DFT results

1. a-Y$_2$O$_3$/a-SiO$_2$ interface with a nearby oxygen vacancy, 5.3 Å into the amorphous Y2O3 from interface 1, at a site bonded to 3 Y: TASK (remark: one site in one model; shallow levels aren't counted; a lower structure may be missing) stable charge with the Fermi level at the VBM of amorphous Y2O3 2 e, stable charge with the Fermi level at the CBM of amorphous Y2O3 0.00 e